DFT results

the gas-phase dissociative ionization e⁻ + SnF2I → SnFI + F⁺ + 2 e⁻ by r2SCAN-D4//ωB97X-D3(BJ) (remark: not checked against measurements) → thermochemical threshold energy at 0 K 20.67 eV
a-In–Ga–Zn–O with cation ratio In:Ga:Zn = 1:3:6, O atom (bonded to 2 Ga and 2 Zn; to 2 Ga and 1 Zn without the defect; 3.69 Å from the defect) at interstitial H (charge -1; as a hydroxyl; nearest metals Zn at 2.4 Å, Zn at 2.5 Å, Zn at 2.6 Å, Ga at 2.6 Å and Zn at 3.0 Å) by HSE06 on r2SCAN geometries (remark: such values missed their lab check; a learned potential made the glass; metals trap two of the electrons, and in HSE06 such forms are almost never as stable as charge +1; includes a lasting rearrangement of the glass) → quadrupole coupling C_Q of ¹⁷O 5.23 MHz